Simulation summary

| Formula | Symmetry | Functional | Result |
|---|---|---|---|
| Na4MgSi2Te6 | C2 | r²SCAN+rVV10 | shortest Si–Si bond length 2.34 Å; closest Si–Te contact distance 2.50 Å; closest Mg–Te contact distance 2.95 Å; closest Na–Te contact distance 3.12 Å |
| moschelite (HgI) | - | r²SCAN+rVV10 | shortest Hg–Hg bond length 2.61 Å; closest Hg–I contact distance 2.77 Å |
| monoclinic CsCdInI$_4$ | #11 | r²SCAN+rVV10 | closest Cd–I contact distance 2.76 Å; closest In–I contact distance 3.33 Å; closest Cs–I contact distance 3.77 Å |
| tetragonal Eu$_5$Si$_3$ | #140 | r²SCAN | shortest Si–Si bond length 2.42 Å; closest Eu–Si contact distance 3.16 Å |
| orthorhombic MgCoSnO$_4$ | #74 | r²SCAN+U | closest Mg–O contact distance 2.00 Å; closest Sn–O contact distance 2.04 Å; closest Co–O contact distance 2.10 Å |
| orthorhombic Y$_4$Bi$_3$P | #65 | r²SCAN+rVV10 | closest Y–P contact distance 2.94 Å; closest Y–Bi contact distance 3.07 Å |
| tetragonal CaGdON | #123 | r²SCAN | closest Ca–O contact distance 2.45 Å; closest Gd–N contact distance 2.45 Å |
| tetragonal V$_4$Zn$_5$ | #139 | r²SCAN | shortest V–V bond length 2.54 Å; shortest Zn–Zn bond length 2.56 Å |
| cubic Tb$_4$CoCd | #216 | r²SCAN | closest Tb–Co contact distance 2.74 Å; shortest Cd–Cd bond length 3.02 Å; closest Tb–Cd contact distance 3.24 Å |
| trigonal CeY$_2$N$_3$ | #164 | r²SCAN | closest Y–N contact distance 2.45 Å; closest Ce–N contact distance 2.50 Å |
| hexagonal CaPdCu$_4$ | #187 | r²SCAN | shortest Cu–Cu bond length 2.48 Å; closest Pd–Cu contact distance 2.55 Å; closest Ca–Pd contact distance 2.93 Å |
| rhombohedral ZrCo$_3$ | #166 | r²SCAN | shortest Co–Co bond length 2.38 Å; closest Zr–Co contact distance 2.77 Å |